## ScGa₂ in Fd3̄m
DFT (LDA) results
density of states within about 0.4 eV of the Fermi level: 0.468 states/eV per atom